DFT results

r2SCAN meta-GGA run on AlIn4GaTe3Se3, two-dimensional (2D) nanosheet (remark: doubtful) finished: ionization energy = 5.7 eV
r2SCAN meta-GGA run on TlI, two-dimensional (2D) nanosheet, ε_biax = +4.5% in plane finished: ionization energy = 5.8 eV